Task: estimate the SevenNet-0 (machine-learned potential) result for the (101) facet of CrNi4 (space group I4/m, tetragonal) (8.7 Å thick film).
Answer: surface energy 2.44 J/m²

Q: What does DFT (PBEsol) give for a neutral vacancy on the Cl sublattice (site 3 of 3) in CuFeCl3Br (space group P1, triclinic) (supercell size: 24 atoms, reference: pure elements)?
A: The formation energy is 2.02 eV.

Q: What does MACE-MPA-0 (machine-learned potential) give for a neutral Al self-interstitial in Sr3NiAl3Ge2 (space group P31m, trigonal) (supercell size: 27 atoms, reference: pure elements)?
A: The formation energy is 0.49 eV.

Task: estimate the HSEsol result for Na2CrF4 (space group P21/c).
Answer: calculated band gap 3.48 eV

Q: What does DFT (PBEsol) give for Hf on the Sr site (next to 4 In and 3 Sn) in Sr2InSn (space group P2_1/m, monoclinic) (1 out of 16)?
A: The density of states within about 0.4 eV of the Fermi level is 0.555 states/eV per atom.

Task: estimate the DFT (r2SCAN) result for the (100) facet of LaZnNiGe2 (space group I-4m2, tetragonal) (6.2 Å thick film).
Answer: calculated band gap 0.00 eV

Task: estimate the hybrid DFT (HSE06) result for the (11-20) facet of RuAgCu2 (space group P3m1, trigonal) (8.0 Å thick film).
Answer: calculated band gap 0.00 eV

Q: What does r²SCAN+rVV10 give for Rb2FeSe2O6 (space group R-3m, rhombohedral)?
A: The largest spin moment on one atom is 3.598 μB.

Task: estimate the MACE-MPA-0 (machine-learned potential) result for a neutral Ga-on-Sc antisite in ScGa3Al2N6 (space group P-4m2) (48-atom cell, from the pure elements).
Answer: formation energy 1.78 eV

Task: estimate the TASK result for Pt on the Cu site (site 2 of 5) in Cu5Al11 (space group P4mm, tetragonal) (x_Pt = 20%).
Answer: density of states within about 0.4 eV of the Fermi level 0.316 states/eV per atom

Task: estimate the DFT (PBEsol) result for Ru substituting for Ta (site 1 of 2) in BiTaO4 (space group P-1) (1 in 4).
Answer: net spin moment of the cell 3 μB

Task: estimate the DFT (PBEsol) result for the (100) facet of ordered Rb0.5K0.5SbS2 (space group C2, monoclinic) (19.0 Å thick film).
Answer: electron affinity 3.16 eV

Task: estimate the DFT (PBEsol) result for the (110) facet of MgY2Ag (space group P4/mmm, tetragonal) (7.8 Å thick film).
Answer: surface energy 1.11 J/m²

Q: What does hybrid DFT (HSE06) give for MoRu2Co (space group Pmm2)?
A: The calculated band gap is 0.00 eV.

Q: What does DFT (PBEsol) give for ordered ScTiCu4In1.5Ga0.5 (space group I4/mmm, tetragonal)?
A: The density is 7.459 g/cm³, the mean distance to the nearest neighbour is 2.649 Å, the lattice constant a is 6.385 Å, the lattice constant c is 12.10 Å, the mean distance from In to its 14 nearest neighbours is 2.942 Å and the mean distance from Ga to its 14 nearest neighbours is 2.871 Å.

Task: estimate the vdW-DF-cx result for a neutral vacancy on the Mo sublattice (next to 6 Se) in ordered MoSe1.5Te0.5 (space group R3m, rhombohedral) (supercell size: 24 atoms, reference: pure elements) (remark: doubtful: it includes the strain energy of another functional's geometry).
Answer: formation energy 4.97 eV